Calculated properties

(11-20) rhombohedral Zn2PtCa surface in R3m, No. 160, 8.7 Å film / PBEsol / density of states within about 0.2 eV of the Fermi level 0.487 states/eV per atom
Pd3Ni2 in C2/c / vdW-DF-C09 / density of states within about 0.2 eV of the Fermi level 1.648 states/eV per atom / spin polarisation near the Fermi level -79.49 % / largest spin moment on one atom 0.853 μB
(100) monoclinic Ni4Pd surface in C2/m, No. 12, 7.2 Å film / rMS-RPBEl / density of states within about 0.2 eV of the Fermi level 0.904 states/eV per atom / spin polarisation near the Fermi level -66.61 % / largest spin moment on one atom 0.868 μB
WCoNi2 in I4/mmm, (100) surface, 3.5 Å film / r²SCAN (remark: doubtful: the cells may be in different spin or electronic states, so their differences needn't come from the stated change) / density of states within about 0.2 eV of the Fermi level 1.294 states/eV per atom
HfVAu4 in P4/mmm, (101) surface, 6.4 Å film / r²SCAN / density of states within about 0.2 eV of the Fermi level 0.608 states/eV per atom / largest spin moment on one atom 0.000 μB
monoclinic Nb2HfTe6 in C2/m, No. 12 / vdW-DF3-opt1 / density of states within about 0.2 eV of the Fermi level 0.546 states/eV per atom
(10-11) rhombohedral Bi4AuPd2 surface in R-3m, No. 166, 7.8 Å film / r²SCAN+SOC / density of states within about 0.2 eV of the Fermi level 0.314 states/eV per atom
(100) tetragonal SnY5Se4 surface in I4/m, No. 87, 18.3 Å film / LDA (remark: doubtful) / density of states within about 0.2 eV of the Fermi level 0.387 states/eV per atom